## melt-quenched amorphous Sn0.45Al0.35Zn0.2O1.63
r2SCAN+rVV10 results
remark: a learned potential made the glass
volumetric mass density: 5.480 g/cm3
E-modulus: 138.269 GPa
average cation coordination number: 5.172
average bond distance: 1.974 Å
formation energy per atom (E_form): -2.214 eV/atom